DFT results

Within PET-OMAD-S+D3(BJ) (machine-learned potential), CuGaSSe in Pmm2 (+2% biaxial strain in the (001) plane) is found to have a volume of 19 Å³/atom.

trigonal In2Al4As4BiP in P3m1 (external pressure of 1.5 GPa) was studied in LDA, where its density of states within about 0.4 eV of the Fermi level equals 0.154 states/eV per atom.

Ga3AlP4 in Cm was studied in HSE06@PBE, where its theoretical band gap equals 2.3 eV.

Within PBE, wolframite-type zinc tungstate (-1% [010] uniaxial strain) (remark: doubtful: the differences between the cells may be largely numerical noise or rounding) is found to have a mean electron effective mass of 1.42 m_e.

WSO6 in P4/mmm was studied in PBE, where its formation energy equals -0.9 eV/atom.

Within SevenNet-0 (machine-learned potential), cubic K3LaBr6 in Fm-3m is found to have a formation energy of -1.9 eV/atom.

hexagonal Mn2BiCl in P-6m2 was studied in HSE06, where its theoretical band gap equals 0.2 eV.

orthorhombic NbWMo3 in Fmm2 (+2% biaxial strain in (001), no Poisson relaxation) was studied in revPBE, where its density of states within about 0.2 eV of the Fermi level equals 0.537 states/eV per atom and its mean in-plane stress, positive in tension equals 10.18 GPa.

rock-salt InN in Fm-3m was studied in PBE (remark: doubtful), where its density of states within about 0.2 eV of the Fermi level equals 0.016 states/eV per atom.

Within PBEsol, tetragonal magnesium germanium nitride in I-42d is found to have a longitudinal speed of sound in a polycrystal of 7.721 km/s, a transverse speed of sound in a polycrystal of 4.242 km/s and an elastic Debye temperature of 619.2 K.

A sheet of MgSn2O3 (+4% uniaxial strain along a shortest lattice vector, other dimensions held) was studied in LDA, where its electron affinity equals 2.8 eV.

monoclinic RuCoNi2Si8 in P2/m (-2.4% biaxial strain parallel to (001)) was studied in PET-OMat-S (machine-learned potential), where its volume equals 13 Å³/atom.

BiSbAs2O10 in P-1 (+2% biaxial strain in the (100) plane) was studied in PBE, where its hole mass (harmonic mean over directions) equals 2.717 m_e, its energy relative to the unstrained cell equals 4.175 meV/atom and its mean in-plane stress, positive in tension equals 2.478 GPa.

Within SCC-DFTB (tight binding), hexagonal diamond silicon in P6_3/mmc is found to have a hole mass (harmonic mean over directions) of 0.209 m_e. Experimentally, Si (Fd-3m) has a hole mass of 0.49 m_e (300 K).

trigonal Cu2PbSnSe5 in P3m1 was studied in LDA, where its formation energy equals -0.2 eV/atom.

Li2TaNbO6 in R3 (+0.75% biaxial strain in the (0001) plane) was studied in PET-OMat-S (machine-learned potential), where its energy relative to the unstrained cell equals 0.849 meV/atom and its mean in-plane stress, positive in tension equals 1.562 GPa.